First-principles data

crystal; space group; case; functional; remark; result
c-Si; -; neutral native Si interstitial (Si_{i}), 54-atom cell; DFT-PBE; doubtful; "net spin moment of the cell 0.441 μB; largest spin moment on one atom 0.048 μB"
Co3InSnS2; R-3m; Sb substitutional on Sn (Sb_{Sn}), 1 in 4; DFT (LDA); doubtful: the moment doesn't fit the electron count, so bands are partly filled on this k-mesh; "net spin moment of the cell 0.791 μB; largest spin moment on one atom 0.077 μB"
Cd2STe; R3m; neutral Cd vacancy defect (Vac_{Cd}) (next to 1 S and 3 Te), 28-atom cell; DFT-HSE06; doubtful; net spin moment of the cell 2 μB
MgZnSi2N4; P21; C substitutional on N (C_{N}) (site 4 of 4), 12.5% C; DFT-PBEsol; -; "net spin moment of the cell 1 μB; largest spin moment on one atom 0.209 μB"
ZrS2; -; neutral S vacancy defect (Vac_{S}) in a sheet, under -0.75% of biaxial strain in its plane, 36-atom cell; DFT-r2SCAN; doubtful; "net spin moment of the cell 0.500 μB; largest spin moment on one atom 0.034 μB"
CrO3; Ama2; N substitutional on O (N_{O}) (site 2 of 3), 1 in 24; DFT (LDA); -; "net spin moment of the cell 1 μB; largest spin moment on one atom 0.754 μB"
Mg2TiGeO6; R3; Ga substitutional on Ge (Ga_{Ge}), 1 in 4; r²SCAN+rVV10; -; "net spin moment of the cell 1 μB; largest spin moment on one atom 0.111 μB"
GaAs; P3m1; Fe substitutional on Ga (Fe_{Ga}), 1 in 18; PBE+U; doubtful: the moment doesn't fit the electron count, so bands are partly filled on this k-mesh; "net spin moment of the cell 4.403 μB; largest spin moment on one atom 3.595 μB"